Calculated properties

CrB-type YSi [Cmcm], (010) surface; RPBE (remark: on (010), N next to Y, H to Si and Y); barrier to splitting gaseous NH3 in RPBE 0.41 eV; barrier to splitting adsorbed NH3 in RPBE 1.05 eV; transition-state energy for splitting NH3 in RPBE 0.405 eV; energy of NH3's fragments side by side in RPBE -0.76 eV
CuAu-ordered InAlAs$_2$, (112) face; RPBE (remark: on (112), N next to Al, H to As); barrier to splitting gaseous NH3 in RPBE 0.06 eV; barrier to splitting adsorbed NH3 in RPBE 1.10 eV; transition-state energy for splitting NH3 in RPBE 0.061 eV; energy of NH3's fragments side by side in RPBE -0.32 eV
Hf$_3$CN$_2$ [Immm], (010) face; RPBE (remark: on (010), N next to Hf, H to C and Hf); barrier to splitting gaseous NH3 in RPBE 0.33 eV; barrier to splitting adsorbed NH3 in RPBE 0.84 eV; transition-state energy for splitting NH3 in RPBE 0.331 eV
Ti$_4$GeSb$_2$ [I4/mcm], (110) face; RPBE (remark: on (110), next to Ti); barrier to splitting gaseous NH3 in RPBE 0.01 eV; barrier to splitting adsorbed NH3 in RPBE 0.61 eV; transition-state energy for splitting NH3 in RPBE 0.006 eV
fluorite-type CoSi2 [Fm-3m], (111) surface; RPBE (remark: on (111), N next to Si, H to Co); barrier to splitting gaseous NH3 in RPBE 0.57 eV; barrier to splitting adsorbed NH3 in RPBE 0.91 eV; transition-state energy for splitting NH3 in RPBE 0.57 eV
zirconium telluride (Zr$_5$Te$_4$) [I4/m], (110) face; RPBE (remark: on (110), next to Zr); barrier to splitting gaseous NH3 in RPBE 0.78 eV; barrier to splitting adsorbed NH3 in RPBE 1.44 eV; transition-state energy for splitting NH3 in RPBE 0.778 eV; energy of NH3's fragments side by side in RPBE -0.33 eV
intermetallic ScCoSn [Pnma], (101) face; RPBE (remark: on (101), with the saddle 0.06 eV below the gas); barrier to splitting gaseous NH3 in RPBE 0.00 eV
intermetallic Hf$_2$Zr$_3$In$_3$ [Immm], (001) face; RPBE (remark: on the first side of (001), next to Zr); barrier to splitting gaseous NH3 in RPBE 0.27 eV; barrier to splitting adsorbed NH3 in RPBE 1.06 eV; transition-state energy for splitting NH3 in RPBE 0.27 eV; energy of NH3's fragments side by side in RPBE -1.07 eV
intermetallic ZrNi$_4$In [F$\bar{4}$3m], (100) face; RPBE (remark: on (100), with the saddle 0.10 eV below the gas); barrier to splitting gaseous NH3 in RPBE 0.00 eV
SrZnIn3 [I4mm], (101) surface; RPBE (remark: on the Sr side of (101), N next to Sr, H to In and Sr); barrier to splitting gaseous NH3 in RPBE 0.71 eV; barrier to splitting adsorbed NH3 in RPBE 1.25 eV; transition-state energy for splitting NH3 in RPBE 0.706 eV; energy of NH3's fragments side by side in RPBE -0.17 eV
sodium germanide (Na$_{15}$Ge$_4$) [I$\bar{4}$3d], (110) face; RPBE (remark: on the first side of (110), N next to Na, H to Ge and Na); barrier to splitting gaseous NH3 in RPBE 0.54 eV; barrier to splitting adsorbed NH3 in RPBE 1.01 eV; transition-state energy for splitting NH3 in RPBE 0.536 eV